## monoclinic Sr2Al2Si3 [C2/m], (20-1) face
r²SCAN results
surface energy: 0.91 J/m2

## rhombohedral KSmS2 [R-3m], (0001) face
r2SCAN+rVV10 results
surface energy: 0.66 J/m2